DFT results

[PBE+D3(BJ)] 3R-MoS₂, two-dimensional (2D) nanosheet, 1-layer-thick film: electron band mass = 0.47 m0
[RPBE] α-Nb₂C (Pnma), neutral niobium interstitial, supercell of 24 atoms: electronic density of states near the Fermi level (within about 0.4 eV) = 0.479 states/eV per atom
[PBE] Cs₂CoNiCl₆ (P3̄m1): a = 7.398 angstrom, unit-cell parameter c = 5.957 angstrom
[PBEsol] K₂Se (I4/mmm), chlorine at the selenium position, doped at 1 in 8, biaxially strained by +1.5% in the (001) plane: a = 5.468 angstrom, unit-cell parameter c = 7.624 angstrom, average distance from the dopant site to its 8 nearest neighbors = 3.443 angstrom, lattice volume change on a per-atom basis = 1.104 %